We ran DFT (r2SCAN) on ordered Mg₀.₂Cd₀.₆Hg₀.₂Te in Cm, no. 8 and found that its closest atom–atom distance is 2.796 Å. We ran SevenNet-0 (machine-learned potential) on ordered Sr₀.₇₅Ca₀.₂₅O in Pm3̄m, no. 221 and found that its formation energy is -2.8 eV/atom. When a Ga atom occupying an In lattice site (site 1 of 2) in ordered In₀.₇₅Al₀.₂₅As in Amm2, no. 38 (1 in 12) is calculated with r²SCAN+rVV10+SOC (remark: doubtful: it includes the strain energy of another functional's geometry), the substitution energy is -0.1 eV. We ran PBEsol+DMFT on a neutral Co vacancy (12-fold site) in Co₇P₄ in P6̄m2, no. 187 (33-atom cell) and found that its maximum long-time d-shell magnetic moment in the paramagnetic phase is 0.415 μB and its maximum instantaneous local moment of a d shell is 1.471 μB. We ran DFT (r2SCAN) on MoCo3Al2 in P4/mmm and found that its cell volume per atom is 12 Å³ per atom. We ran HSE12 on the (100) surface of Al2S3 in C2/m (14.9 Å film) and found that its calculated bandgap is 3.0 eV. When bulk Al2S3 (P61) is measured, the band gap is 4.1 eV. When IrFe₂Zr₃ in P4/mmm, no. 123 is calculated with SOGGA (remark: doubtful: it includes the strain energy of another functional's geometry), the formation energy is -0.4 eV/atom. We ran DFT (PBEsol) on Mg₆Si₂N in Fm3̄m, no. 225 and found that its cell volume per atom is 17 Å³ per atom. When a neutral Sn-on-Se antisite (2-fold site) in a sheet of Sn3Se3S (28-atom cell) is calculated with DFT (r2SCAN) (remark: doubtful), the IP is 4.6 eV. We ran MS-B86bl on the (11-20) surface of Au3In3BiSb2 in P3m1 (9.3 Å film) (remark: doubtful: it includes the strain energy of another functional's geometry) and found that its E_surf is 0.4 J/m2. When an Al atom occupying a Sn lattice site in ordered Sn₀.₅Ge₀.₅O₂ in Cmmm, no. 65 (12.5% Al) is calculated with hybrid DFT (HSE06), the calculated energy separation between the highest filled and lowest empty states is 0.000 eV. We ran r²SCAN+rVV10 on a Cu atom occupying a Ni lattice site in Zn₆NiMn in P4/mmm, no. 123 (1 in 4) and found that its electronic DOS in a window of about ±0.4 eV centered on the Fermi energy is 0.316 states/eV per atom, its spin polarization P close to the Fermi level is -8.73 % and its maximum site-projected spin moment is 3.615 μB.